Simulation summary

amorphous InGaZnO4 with 6.9 OH per nm², Si atom (bonded to 3 H and N; one of 2 alike) of intact adsorbed trisilylamine, coverage 0.86 per nm² by HSE06 ΔSCF on r2SCAN+rVV10 geometries (remark: not checked against measurements; one small patch, and a learned potential made the glass; the surface is metastable, as it has a lower form; at best metastable, as a reacted form is lower) → Si 2p3/2 core-level shift (CLS) referenced to Si coordinated by 3 H and N in gas-phase SiH3(NSi2H6) -1.24 eV
adsorbate-free Cu (111) facet, Si atom (in Cl3Si; bonded to 3 Cl, and to Cu of the surface) of reacted SiCl4 (split into Cl3Si (on Cu) and Cl (on Cu)), coverage 1.14 × 10¹⁴ cm⁻² by RPBE ΔSCF on r2SCAN+rVV10 geometries (remark: not checked against measurements; other products may be lower) → XPS chemical shift of Si 2p3/2 vs. Si bonded to 4 Cl in SiCl4(g) (adsorbate-free surface work function added) -3.91 eV
bare Si(100), with buckled dimers (p(2×2)), Si atom (in C3H10NSi; bonded to N and 3 C) of reacted SiMe3(NHSiMe3) (split into C3H9Si (on Si) and C3H10NSi (on Si)), coverage 0.85 per nm² by HSE06 ΔSCF on r2SCAN+rVV10 geometries (remark: not checked against measurements; other products may be lower) → core-level Si 2p3/2 binding-energy shift (relative to Si bonded to N and 3 C in gaseous SiMe3(NHSiMe3)) -0.53 eV
O(2×2)/Ru(0001) surface with hcp-site O at 1/4 ML coverage, Si atom (in C3H9Si; bonded to 3 C, and to O of the surface) of reacted SiMe3Cl (split into C3H9Si (on O) and Cl (on Ru)), coverage 0.99 × 10¹⁴ cm⁻² by PBEsol ΔSCF on r2SCAN+rVV10 geometries (remark: not checked against measurements; other products may be lower) → Si 2p3/2 core-level shift relative to Si bonded to 3 C and Cl in gas-phase SiMe3Cl (adsorbate-free surface's work function added) -1.21 eV